Simulation summary

When the neutral N vacancy (V(N)) (site 2 of 3) in Al₂B₄N₅As in #146 (48-atom cell) is calculated with HSE03, the computed widest gap near the Fermi level is 1.088 eV, the computed gap between filled and empty levels is 0.573 eV, the net spin moment of the cell is 1 μB and the largest spin moment on one atom is 0.108 μB.

We ran HISS on NbW₂Mo in #225 and found that its Poisson's ratio (Hill average) is 0.320.

We ran optPBE-vdW on the (100) surface of Zr3FeCu in C2/m (15.7 Å film) (remark: doubtful: it includes the strain energy of another functional's geometry) and found that its surface energy is 1.75 J/m2.

We ran SevenNet-l3i5 (machine-learned potential) on Nb₈Pt in #139 and found that its elastic constant C44 is 6.94 GPa, its Poisson's ratio (Hill average) is 0.455, its longitudinal speed of sound in a polycrystal is 4.686 km/s, its transverse speed of sound in a polycrystal is 1.341 km/s and its elastic Debye temperature is 173.3 K.

When a Ca-on-Mg substitution (Ca(Mg)) in double perovskite MgLa₂PtO₆ (1 in 4) is calculated with DFT-HSE06, the lattice constant a is 5.591 Å, the lattice constant b is 5.735 Å, the lattice constant c is 9.740 Å, the mean distance from the doped site to its 6 nearest neighbours is 2.201 Å and the change in volume per atom is 2.867 %.

We ran DFT-HSE06 on Al substituting for Zn (site 3 of 5) in Ba2AgZn7 in P-4m2 (1 in 28) and found that its density of states within about 0.4 eV of the Fermi level is 0.532 states/eV per atom.

We ran DFT-HSE06 on the (100) surface plane of LaFeSn₃ in #107 (9.3 Å film) and found that its net magnetic moment is 0.45 μB/atom.

When the (010) surface plane of HgZn₂SSe₂ in #8 (4.0 Å film) is calculated with DFT-PBEsol, the computed smallest direct gap is 1.930 eV.

We ran DFT-PBEsol on a (101) film of MgSc4Ag (about 13 Å thick) and found that its work function is 3.20 eV.

We ran DFT-PBEsol on the (001) surface plane of AuAsTe in #14 (12.9 Å film) and found that its work function is 4.97 eV.

We ran DFT-HSE06 on the (110) surface of Ir4CoAl5 in P4/mmm (4.2 Å film) (remark: doubtful: it includes the strain energy of another functional's geometry) and found that its surface energy is 2.34 J/m2.

When Ca2CuFeO3Se in P4/nmm is calculated with PBEsol+DMFT, the largest lasting moment of a d shell in the paramagnet is 4.593 μB and the largest instantaneous moment of a d shell is 4.630 μB.